compound & space group & method & result \\
\hline
monoclinic B$_{16}$Se$_{15}$S & Cm & r2SCAN+D4 & net magnetic moment μ 0.00 Bohr magnetons per atom \\
tetragonal Al$_2$ZnS$_4$ & I-4 & r2SCAN, averaged at 300 K, over all directions & direction-averaged hole mass 1.95 mₑ \\